Computed values

According to r2SCAN meta-GGA, Cd3ZnSeTe3 [R3m] has a lattice constant a of 4.480 Å and a lattice constant c of 44.08 Å.
At the DFT (PBE) level, a two-dimensional (2D) nanosheet of HfSeTe shows a lattice constant a of 3.869 Å and a height between the outermost atoms of 3.334 Å.
At the DFT (PBE) level, As_Ge in OsV6Ge [Pm-3, #200] (1 in 4) shows a lattice constant a of 4.773 Å, a mean distance from the doped site to its 12 nearest neighbours of 2.669 Å and a change in volume per atom of -0.072 %.
At the DFT (PBE) level, SnSi5Ge6 [Pm, #6] shows a lattice constant a of 6.978 Å, a lattice constant b of 4.025 Å and a lattice constant c of 9.867 Å.
According to DFT (PBEsol), In3GaN2As2 [P-4m2] has a lattice constant a of 3.805 Å and a lattice constant c of 21.96 Å.
At the DFT (PBE) level, PtAl2 [I4/mcm] shows a lattice constant a of 6.084 Å, a lattice constant c of 5.330 Å, a density of 8.385 g/cm³, a mean distance to the nearest neighbour of 2.647 Å and a shortest distance between two atoms of 2.647 Å. Experimentally, PtAl2 (Fm-3m) has a density of 7.963 g/cm³ (X-ray).
At the DFT (PBE) level, HgTeWO6 [P-421m, #113] shows a lattice constant a of 5.360 Å, a lattice constant c of 9.546 Å, a density of 7.364 g/cm³, a mean distance to the nearest neighbour of 1.903 Å and a shortest distance between two atoms of 1.751 Å.
According to PBE+D3(BJ), In3GaSe3S [P3m1] has a lattice constant a of 3.915 Å and a lattice constant c of 16.52 Å.
According to DFT (PBE), Mn_Ir in Pt3IrSi4 [Pm, #6] (1 in 4) has a lattice constant a of 5.523 Å, a lattice constant b of 3.585 Å, a lattice constant c of 6.044 Å, a mean distance from the doped site to its 10 nearest neighbours of 2.603 Å and a change in volume per atom of -0.890 %.
According to DFT (PBE), V substituting for Cr in CrC [Fm-3m] (1 in 16) has a lattice constant a of 4.105 Å, a mean distance from the doped site to its 6 nearest neighbours of 2.068 Å and a change in volume per atom of 0.211 %.
At the DFT (PBE) level, PtAuSn2 [P-3m1] shows a lattice constant a of 4.289 Å, a lattice constant c of 5.579 Å, a density of 11.76 g/cm³, a mean distance to the nearest neighbour of 2.786 Å and a shortest distance between two atoms of 2.784 Å.
At the rev-vdW-DF2 level, Bi substituting for Te (site 3 of 4) in hexagonal GeSb4Te7 [P-3m1] (1 in 21) shows a lattice constant a of 4.303 Å, a lattice constant c of 23.44 Å, a mean distance from the doped site to its 6 nearest neighbours of 3.081 Å and a change in volume per atom of -0.457 %.
At the DFT (PBEsol) level, YLa3O6 [Pm, #6] shows a lattice constant a of 5.970 Å, a lattice constant b of 3.854 Å, a lattice constant c of 6.655 Å, a density of 6.525 g/cm³, a mean distance to the nearest neighbour of 2.330 Å and a β of the conventional cell of 90.18 °.
According to DFT (PBEsol), N_S (site 3 of 3) in Cd4S3Se [P3m1, #156] (1 in 12) has a lattice constant a of 4.121 Å, a lattice constant c of 13.57 Å, a mean distance from the doped site to its 4 nearest neighbours of 2.177 Å and a change in volume per atom of -2.926 %.
At the DFT (PBEsol) level, NbZrBa2O6 [P4/mmm, #123] shows a lattice constant a of 4.125 Å and a lattice constant c of 8.266 Å.
According to DFT (PBEsol), Zr3Hf3SiC2N3 [Cm, #8] has a lattice constant a of 5.789 Å, a lattice constant b of 10.01 Å, a lattice constant c of 5.749 Å, a density of 9.566 g/cm³, a mean distance to the nearest neighbour of 2.246 Å and a β of the conventional cell of 109.7 °.